Calculated properties

Formula & Symmetry & System & Theory & Remark & Result \\
\hline
tungsten hemicarbide & P3̄1m & Ge in an interstitial position & r2SCAN & - & net Bader charge of germanium -0.15 e; local magnetic moment on Ge 0 μ_B; Ω_rel 14.2 Å^3; shortest germanium-carbon distance 2.23 Å; shortest germanium-tungsten distance 2.45 Å \\
o-hafnium dioxide & Pca2₁ & Lu dopant on a Hf site, charge +1, spin 1, about C1 symmetry, nucleus: O with 3 Hf at 2.05 to 2.29 Å, 2.36 Å from the atom with the most spin & HSE06 & a lower, rearranged state exists; the electron may be partly the host's own & Fermi contact hyperfine coupling a_iso of ¹⁷O -19.6 MHz; anisotropic part b of the ¹⁷O hyperfine interaction (A∥ = a_iso + 2b) -23.8 MHz; eQV_zz/h at the ¹⁷O nucleus -4.96 MHz; asymmetry of the EFG tensor 0.45; site spin magnetisation (Voronoi-cell integration) 0.290 electrons; atomic s spin population ρs (PAW sphere) 0.007 electrons \\
gaseous Hf(OMe)4(SMe2) & - & name: (dimethyl sulfide)tetramethoxohafnium & binary-encounter-Bethe (BEB) theory on G0W0 levels//ωB97X-D3(BJ) & not checked against measurements & total electron-impact ionization cross section at 10 eV 0.187 Å²; total electron-impact ionization cross section at 12 eV 1.82 Å²; total electron-impact ionization cross section at 15 eV 4.98 Å²; total electron-impact ionization cross section at 20 eV 12.7 Å²; total electron-impact ionization cross section at 30 eV 23.7 Å²; total electron-impact ionization cross section at 50 eV 32.9 Å² \\
an adlayer of SiF on Si/Ti-terminated Ti5Si3(0001) & - & 1.44 nm² cell & r2SCAN+rVV10//rev-vdW-DF2 & not checked against measurements; run without spin, with rev-vdW-DF2's change with spin added; the program warned about an electronic state & Ē_f per adsorbate (θ = 0.7 nm⁻², zero of energy: HF(g), SiH₄(g), H₂(g)) -1.83 eV; Ē_f per adsorbate (θ = 4.2 nm⁻², zero of energy: HF(g), SiH₄(g), H₂(g)) -2.06 eV; Ē_f per adsorbate (θ = 5.6 nm⁻², zero of energy: HF(g), SiH₄(g), H₂(g)) -1.95 eV; Ē_f per adsorbate (θ = 6.3 nm⁻², zero of energy: HF(g), SiH₄(g), H₂(g)) -1.91 eV; Ē_f per adsorbate (θ = 8.3 nm⁻², zero of energy: HF(g), SiH₄(g), H₂(g)) -1.65 eV \\
a-Si:H with 10 at.% H (H₁₂Si₁₀₈ model) & - & one Kr atom, at one cell's bottleneck, in a ring of 16 Si atoms, centred 1.36 Å from the nearest atom of the undisturbed glass, closest contact Kr to H 2.31 Å & r2SCAN on r2SCAN+rVV10 geometries & not checked against measurements; a learned potential made the glass & bottleneck energy of the easiest permeation path through the glass, relative to the permeant in vacuum 2.76 eV; activation energy for diffusion, from the most stable site to the top of the easiest path through the glass 2.17 eV \\
adsorbate-free W (110) facet & - & C atom (in C2H6N; bonded to 3 H and N; one of 2 alike) of the adsorbed product of the step Ta(NMe2)5 → Ta(NMe2)4* + NMe2*, coverage = 0.88/nm2 & PBEsol ΔSCF on r2SCAN+rVV10 geometries & not checked against measurements; the product may have lower forms & C 1s XPS chemical shift vs. C bonded to 3 H and N in gas-phase Ta[N(CH3)2]5 (adsorbate-free surface work function added) -0.23 eV \\
a-In–Ga–Zn–O with cation ratio In:Ga:Zn = 2:3:1 & - & O atom (neighbours Ga at 1.82 Å (which has 5 O), Ga at 1.86 Å (5 O), In at 2.07 Å (5 O); 3.01 Å from the defect) at an O vacancy (charge 0; the missing O was bonded to 1 In and 2 Ga; nearest metals Ga at 1.6 Å, Ga at 1.6 Å, In at 2.3 Å, Ga at 3.5 Å and Ga at 3.8 Å) & r2SCAN with a full core hole & such values missed their lab check; a learned potential made the glass & chemical shift of the O K absorption edge onset vs. the same atom with the defect absent -0.78 eV; O K-edge XAS centroid shift vs. the same atom in the defect-free structure -0.07 eV \\
oxidative attack of Br₂ on the Ga–As bond of the GaCl₂(H₂O)–AsH₂ cluster model of GaAs in water & - & with 3 extra water molecules treated explicitly, 1 mol L⁻¹ etchant, oxidation via a multistep mechanism & LC-ωPBE-D3(BJ)/SMD//B3LYP-D4 & this method missed its lab check; in ωB97M-V/SMD it lies below a neighboring minimum, so is no barrier from that side; includes the metal's uptake of water; the metal may hold too few waters & G(TS2) − G(separated reactants) for the Ga–As bond-breaking step at 25 °C -165.2 kJ/mol \\
rocksalt-structured GaN with 16.7% of its cation sites taken by Be and 16.7% by Zr & - & zero pressure, one Ga₃₂Be₈Zr₈N₄₈ SQS & HSE06 on r2SCAN+rVV10 geometries & not checked against measurements & E_VBM − E_VBM(wurtzite), aligned at the anions -0.01 eV; E_CBM − E_CBM(wurtzite), aligned at the anions 0.00 eV \\
I/Ge(100), coverage 12.5 I nm⁻², adsorbed on the clean p(2×2) buckled-dimer reconstruction & - & removal of one surface atom as GeI(g), A = 1.28 nm² per surface cell & HSE06//r2SCAN+rVV10 & not checked against measurements; a lower structure may exist; a rebuilt layer, which a real surface needn't reach; an upper bound; may include the layer's own relaxation & ΔE_removal at the most favorable site found, with any ligands drawn from the surface 1.80 eV \\
hydroxylated α-Al₂O₃(0001) termination with 15.3 μ-OH/nm² & - & O atom (in C3NiO3; bonded to C; one of 3 alike) of the adsorbed product of the step Ni(CO)4 → Ni(CO)3* + CO, coverage = 0.73/nm2 & r2SCAN ΔSCF on r2SCAN+rVV10 geometries & its lab check passed, but had no case like this; the product may have lower forms & O 1s core-level shift excluding final-state screening, relative to the same line of the substrate 3.73 eV \\
zinc-blende indium monophosphide & - & In-on-P antisite, charge +3, spin 1/2, about Cs symmetry, nucleus: In with 4 P at 2.54 to 2.57 Å, 6.52 Å from the atom with the most spin, mean of 2 alike & DD-PBE0 on HSE06 geometries & this charge is never the stable one; the isotropic part lacks core polarization & ¹¹⁵In isotropic hyperfine constant 17.7 MHz; axial component of the ¹¹⁵In hyperfine tensor, (A∥ − a_iso)/2 4.37 MHz \\
splitting of chemisorbed CH₃CH(CH₃)N into adsorbed CH₃C(CH₃)N and a hydrogen adatom on Al-terminated Ni₂Al₃(101̄1) & - & - & harmonic transition-state theory on RPBE//rev-vdW-DF2 & - & log10 k_fwd (s⁻¹) at 200 °C 8.3; log10 k_fwd (s⁻¹) at 300 °C 9.1; log10 k_fwd (s⁻¹) at 400 °C 9.7; log10(k_rev/s⁻¹) at 300 °C, per site at unit coverages 9.7 \\
reaction of adsorbed NH₃ with adsorbed Cl to give adsorbed NH₂ and adsorbed HCl on Ru(0001) pre-covered with 5.9 Cl atoms per nm² & - & lateral cell area: 1.02 nm² & RPBE//rev-vdW-DF2 & - & activation energy relative to the separately adsorbed reactants 2.18 eV; activation energy of the reverse reaction from the separately adsorbed products 0.67 eV \\
scission of surface-bound CHOH into surface-bound CH and OH on Ir(100) & - & - & harmonic transition-state theory on RPBE//rev-vdW-DF2 & - & log10 k_fwd (s⁻¹) at 200 °C 5.9; log10 k_fwd (s⁻¹) at 300 °C 7.0; log10 k_fwd (s⁻¹) at 400 °C 7.8; log10(k_rev/s⁻¹) at 300 °C, per site at unit coverages 0.8 \\
ordered Ga₀.₂₅Al₀.₇₅P & P4̄3m & Ge dopant on a P site, ordered alloy, chemical potentials referenced to the elemental phases & rev-vdW-DF2 with HSE06 band edges & not checked against measurements & ΔHf (EF = E_VBM + Eg/2) 2.04 eV; stable charge state q at midgap EF -1 e \\
zinc-blende indium monoarsenide & - & Gd dopant on an In site, charge q = 0, n_def = 1×10²⁰ cm⁻³ & r2SCAN + T-matrix and Boltzmann transport & this method missed its lab check; the host's gap nearly or wholly closes in this functional & κL at 200 K 17.5 W/m-K; κL at 400 K 9.72 W/m-K; κL at 600 K 6.69 W/m-K \\
amorphous In-Zn oxide (In:Zn = 5:1) & - & In atom (bonded to 6 O; to 5 O without the defect; 2.90 Å from the defect) at an O vacancy (charge +2; the missing O was bonded to 4 In; nearest metals In at 1.8 Å, In at 2.4 Å, In at 2.9 Å, In at 3.0 Å and Zn at 3.2 Å) & r2SCAN & not checked against measurements; a learned potential made the glass; without the cell's charged background, about 0.2 eV higher per unit of positive charge; with the core hole its sign may differ & initial-state ΔBE(In 1s) vs. the In mean in the defect-free film 0.40 eV; ΔEB(In 1s, initial state) with respect to the same site in the defect-free cell 0.12 eV \\
(101) surface of α-cristobalite SiO₂ with 4.9 Q³ silanols/nm² & - & band of the antisymmetric Mo-Cl stretch of Cl bonded to Mo (one mode per cell) at the reacting site after the step O-MoCl4* + AlEt3 → O-MoEtCl3* + AlEt2Cl (earlier: MoCl5 binds at O-H and loses Cl as HCl), A_cell = 1.6 nm² & r2SCAN+rVV10 & such values missed their lab check in r2SCAN+rVV10; the product may have lower forms; less sure, as it couples to atoms that were held & harmonic wavenumber 373 cm^-1; vibrational wavenumber in the harmonic approximation with hydrogen exchanged for deuterium 371 cm^-1 \\
adsorbed CH₂ on Rh(111) bearing 1.3 preadsorbed 1,1,1,5,5,5-hexafluoroacetylacetonate (hfac) groups per nm² & - & 1.57 nm² cell, hfac: hexafluoroacetylacetonate & r2SCAN+rVV10//rev-vdW-DF2 & the same calculation in rev-vdW-DF2 missed its lab check on clean surfaces; the slab's lower magnetic state isn't used & formation energy with CH₄(g) and H₂(g) as reference states 0.62 eV \\
splitting of chemisorbed MoOBr₄ into adsorbed MoBr₄ and an oxygen adatom on Si-terminated Mo₅Si₃(110) & - & - & r2SCAN+rVV10//rev-vdW-DF2 & the same calculation in rev-vdW-DF2 missed its lab check; the barrier may be far too high, as the path may not begin at the reactant's lowest pose & activation energy from the adsorbed reactant 0.63 eV; transition-state energy referenced to the vapour-phase reactant -3.59 eV \\
amorphous Ga-Zn-O with Ga:Zn = 2:1 & - & O atom (neighbours Ga at 1.83 Å (which has 4 O), Ga at 1.93 Å (4 O), Ga at 2.11 Å (5 O); 1.51 Å from the defect) at an O vacancy (charge +2; the missing O was bonded to 3 Ga; nearest metals Ga at 1.9 Å, Ga at 1.9 Å, Ga at 2.1 Å, Ga at 3.2 Å and Zn at 3.5 Å), broadening of 1 eV, energy axis shifted so the ZnO peak matches experiment & r2SCAN with a full core hole & such values missed their lab check; a learned potential made the glass; includes a lasting rearrangement of the glass & O K-edge onset energy (σ = 0.25 Mb) 532.51 eV; E_centroid (O K-edge XAS, 528–548 eV) 538.37 eV; X-ray absorption peak energy Ep (O K edge, 1st of 2 peaks) 534.1 eV; energy of the 2nd of 2 peaks in the O K-edge XANES 538.7 eV \\
zinc-blende gallium monoarsenide & - & Zn dopant on a Ga site adjacent to Li in an interstitial position, charge 0, C2v symmetry, local vibrational mode: the 3rd highest of 3 & HSE06 at r2SCAN's lattice & - & harmonic vibrational frequency (64-site supercell, single k-point) 348 cm^-1 \\
amorphous Ga-Zn-O with Ga:Zn = 1:2 & - & O atom (bonded to 1 Ga and 3 Zn; 3.64 Å from the defect) at interstitial H (charge -1; as a hydroxyl; nearest metals Zn at 2.4 Å, Zn at 2.5 Å, Ga at 2.6 Å, Zn at 2.7 Å and Ga at 3.2 Å) & HSE06 on r2SCAN geometries & such values missed their lab check; a learned potential made the glass; the structure isn't a minimum in HSE06; metals trap two of the electrons, and in HSE06 such forms are almost never as stable as charge +1; includes a lasting rearrangement of the glass & NQCC C_Q for ¹⁷O 3.12 MHz \\